DFT results

PBE+D4 run on Se (P3121, no. 152), Cl substitutional (Cl_Se), 5.56% Cl finished: calculated largest eigenvalue gap in the neighborhood of the Fermi level = 0.207 eV, calculated HOMO-LUMO gap = 0.000 eV; vs lab value: undoped Se (hexagonal, P3121): band gap 1.74 eV (300 K, direct)